DFT results

Formula; Method; Remark; Energy of substitutional P above the most favourable P configuration there [eV]; Energy of the P_Ir–V_Ir pair relative to the most stable P state there [eV]; Energy difference between the P interstitial or interstitialcy and the most stable state of P there [eV]
P diffusion along the Σ7 (321)[-111] symmetric tilt grain boundary in fcc Ir; RPBE; the same calculation in r2SCAN missed its lab check; 0.00; 0.85; 0.05